Calculations on a neutral aluminum vacancy defect in Al2C3Hf5 (R-3m) (30-atom cell) with PBE yield a DOS near EF (about ±0.4 eV) of 0.381 states/eV per atom.
Calculations on C14 Laves phase LuOs2 with PBE yield a DOS near EF (about ±0.4 eV) of 0.928 states/eV per atom.